crystal	space group	case	method	remark	result
trigonal TiSn3S3Se5	No. 156	+0.5% biaxial strain in the (0001) plane	vdW-DF-cx	doubtful: the gap is so narrow that the bands may be inverted	reciprocal of the direction-averaged inverse hole effective mass 0.727 m0
trigonal ZnPbSeTe	No. 156	-	DFT-PBE	-	V/N 33.7 Å³ per atom